Simulation summary

When a recoiling N atom in Si2N2O (sinoite structure, axes c < b < a, bonded to 3 Si, 200-atom cell at 0 K, kicked along [-0.17 1 -0.64], 54° from pointing at a bonded neighbour, on a line that passes 1.4 Å from the Si atom 1.0 Å ahead, one trajectory after a recoil of 17.2 eV) is calculated with r²SCAN molecular dynamics, the excess potential energy over the defect-free crystal at t = 27.66 fs is 11.94 eV, the excess potential energy over the defect-free crystal at t = 39.22 fs is 13.57 eV, the excess potential energy over the defect-free crystal at t = 58.4 fs is 14.31 eV, the excess potential energy over the defect-free crystal at t = 86.47 fs is 13.67 eV, the excess potential energy over the defect-free crystal at t = 132.08 fs is 12.81 eV and the excess potential energy over the defect-free crystal at t = 195.24 fs is 12.04 eV.
When perovskite BaTiO3 with 2 K for Ba and 1 O vacancy in 8 formula units (lowest arrangement found, stress-free, space group Cm) is calculated with r²SCAN+rVV10 (remark: not checked against measurements), the O contribution to the valence band maximum is 0.99, the fractional contribution of titanium to the conduction band edge is 0.81 and the fractional contribution of oxygen to the conduction band edge is 0.15.
We ran RPBE//rev-vdW-DF2 on the elementary step N(CH₃)₂* → CH₃NCH₂* + H* on the Si-terminated (10-12) surface of TaSi₂ at a preadsorbed Si coverage of 11.8 nm⁻² (in-plane cell area 1.53 nm²) (remark: not checked against measurements) and found that its reaction energy E_rxn, non-interacting separate adsorbates is -0.10 eV.
We ran HSE06 on r²SCAN geometries on an O atom (bonded to 2 In and 2 Zn; 3.50 Å from the defect) at an O vacancy holding two H (charge 0; as two H on metals; the missing O was bonded to 4 Zn; nearest metals Zn at 1.7 Å, Zn at 2.0 Å, Zn at 2.5 Å, Zn at 3.1 Å and Zn at 3.4 Å) in amorphous indium zinc oxide with an atomic In:Zn ratio of 1:3 (remark: such values missed their lab check; a learned potential made the glass; includes a lasting rearrangement of the glass; the sign means little, as η is near 1) and found that its ¹⁷O quadrupolar coupling constant C_Q is 1.16 MHz.
When the gas-phase oxidative addition Ir(hfac)(CO)2 + NH3 → IrH(hfac)(NH2)(CO)2 (hfac: hexafluoroacetylacetonate) is calculated with ωB97M-V//ωB97X-D3(BJ) (remark: this method missed its lab check on activation energies), the ΔH‡(298 K) relative to separated reactants on the singlet surface is 137.1 kJ/mol.
We ran transition-state theory on r²SCAN+rVV10 on the reaction Si-CH3 + H2S → Si-SH + CH4 of one molecule with one Si-CH3 bond in carbon-doped oxide (SiCOH) with one CH3 for every three Si (amorphous Si₃₀C₁₀O₅₅H₃₀ model) (for one representative 1.84 Å Si–C bond, attacked Si coordinated by 3 O and 1 C, leaving C by 3 H and 1 Si, at 107°, 113° and 114° to the breaking bond) (remark: not checked against measurements; the glass is a bond-switching model; no tunnelling or back reaction) and found that its log₁₀ A (pre-exponential factor A in s⁻¹, with zero-point correction, 900 °C) is 10.9.
We ran ωB97M-V/SMD//B3LYP-D4 on the cleavage of the Si–O bond by aqueous F⁻ in the SiF₃-OSiH₃ cluster model of SiO₂ (explicit solvation by 6 further H2O, 1 mol dm⁻³ etchant, by an associative mechanism) (remark: this method missed its lab check) and found that its ΔG‡(25 °C, largest rise from reactants or any earlier minimum) is 30.8 kJ/mol and its log10(k_Eyring/s⁻¹) per bond at 25 °C with 1 mol/L etchant is 7.4.
We ran rev-vdW-DF2 on a single F adatom on a free-standing WS₂ (2H) monolayer at 2% biaxial compression (remark: such values missed their lab check) and found that its transition level ε(+1/0) measured from the VBM is 0.11 eV, its transition level ε(+1/0) measured down from the CBM is 1.77 eV, its ε(+1/0) vs. vacuum is -5.74 eV, its transition level ε(0/-1) measured from the VBM is 0.78 eV, its transition level ε(0/-1) measured down from the CBM is 1.10 eV and its ε(0/-1) vs. vacuum is -5.07 eV.